First-principles data

Formula, Method, Remark, Energy at the most stable site relative to an adatom on the pristine sheet [eV]
single Re atom on free-standing graphene with a C monovacancy whose 3 edge atoms are substituted by N, rev-vdW-DF2 on r2SCAN+rVV10 geometries, the same calculation in r2SCAN+rVV10 missed its lab check; a lower state that displaces an atom of the sheet isn't counted, -4.62